Si on As's site with added H near the interface of Al2O3 on As-terminated In0.5Ga0.5As(001), at a depth of 3.8 Å in In0.5Ga0.5As, measured from interface 1 between its upper As-terminated (001) face and Al2O3 | TASK (remark: one site in one model; shallow levels aren't counted) | stable charge across the gap of In0.5Ga0.5As: 0.00 e